First-principles data

* CNH(ads) on Si-terminated TiSi2(111), C54 phase: rev-vdW-DF2 (remark: this method missed its lab check; the surface itself rearranges) energy of formation from CH4(g), NH3(g) and H2(g) 2.09 eV
* Si(100)-(2×1), with one H on each dimer atom, reaction SnCl4 → SnCl3* + Cl*, 1.18 nm² cell: rev-vdW-DF2//r²SCAN+rVV10 (remark: not checked against measurements) adsorbed-product state energy with respect to the isolated reactants -0.91 eV
* amorphous Ta2O5 with 4.7 OH per nm², MoCl5 adsorbed, 1.27 nm² cell: transition-state theory on HSE06-D3(BJ)//r²SCAN+rVV10 (remark: not checked against measurements; includes a surface proton's move; one patch of a glass that a learned potential made; the slab has a lower form) activation energy of non-dissociative desorption at 250 °C (Arrhenius) 2.69 eV, log10 of the molecular desorption rate constant in s⁻¹ at 150 °C -13.9, log10 of the molecular desorption rate constant in s⁻¹ at 250 °C -7.8, log10 of the molecular desorption rate constant in s⁻¹ at 350 °C -3.6, log10 of the molecular desorption rate constant in s⁻¹ at 450 °C -0.7
* single V atom on freestanding pristine monolayer 1H-WSe2: rev-vdW-DF2 on r²SCAN+rVV10 geometries (remark: the same calculation in r2SCAN+rVV10 missed its lab check; a lower state that displaces an atom of the sheet isn't counted) binding energy at the global-minimum site with respect to the free atom, positive if bound 2.09 eV